formula, case, functional, remark, adsorption energy (negative if bound) [eV]
"SnCl4(ads) on a-SiO2, OH site density 4.1 /nm²", "not dissociated, surface concentration 0.69E14 cm-2", rev-vdW-DF2//r²SCAN+rVV10, "the same calculation in r2SCAN+rVV10 missed its lab check; one small patch, and a learned potential made the glass; the surface is metastable, as it has a lower form", -0.60